| Compound | Space group | System | Functional | Remark | Surface energy σ [J m⁻²] |
|---|---|---|---|---|---|
| B4FeLu | No. 55 | (041) slab | r2SCAN | - | 2.30 |
| Ba2CdS3 | No. 62 | (111) slab | r2SCAN+rVV10 | - | 0.73 |
| CsH3Li2O3 | No. 63 | (110) slab | r2SCAN | - | 0.20 |
| chalcopyrite magnesium germanium phosphide | - | (110) slab | r2SCAN | - | 0.82 |
| Al2SiTe | I-42d | (101) surface | r2SCAN | may be polar | 0.82 |
| Ti6GeN | R-3m | (13-41) surface | r2SCAN | - | 2.36 |
| strontium indate (SrIn2O4) | No. 62 | (001) slab | r2SCAN | - | 1.22 |
| HfTcV | No. 74 | (301) slab | r2SCAN | - | 3.02 |
| K2LiO4V | No. 12 | (110) slab | r2SCAN | - | 0.31 |
| GaGdGe2Zn | No. 156 | (10-13) slab | PBEsol | - | 0.89 |
| ordered MoTe1.5Se0.5 | No. 156 | (0001) slab | r2SCAN+rVV10 | - | 0.20 |
| NaP5 | Pnma | (110) surface | r2SCAN | - | 0.45 |
| Ga2Li6Mg | No. 166 | (10-11) slab | r2SCAN | - | 0.72 |
| CoRu3 | No. 187 | (0001) slab | r2SCAN | - | 2.40 |
| CaCu5-type Ni5Y | - | (21-31) slab | r2SCAN | - | 2.15 |
| Cu2O8Sr5 | No. 139 | (211) slab | r2SCAN | - | 1.07 |